First-principles data

r2SCAN+rVV10 gives monoclinic C₁₃H₁₈BrNO₂ [P2₁] a mh* (∥ a) of 4.5 m₀ and a hole effective mass along [010] of 5.7 m₀.
r2SCAN+rVV10 predicts that monoclinic Sr₂VS₄ [P2₁/m] has a mh at 4° to the (100) plane normal of 1.5 m₀, a hole effective mass along [010] of 7.2 m₀ and a mh* (4° from c) of 7.2 m₀.
r2SCAN gives monoclinic NaPH₂ [C2/c] a hole effective mass along [101̄] of 0.50 m₀, a hole effective mass along [010] of 1.9 m₀ and a hole mass mh at 2 degrees from [101] of 2.2 m₀.
r2SCAN+rVV10 gives monoclinic CuAuI₂ [Pm] a hole effective mass along [010] of 0.22 m₀, a mh* (16° from c) of 0.91 m₀ and a mh at 16° to the (100) plane normal of 4.5 m₀.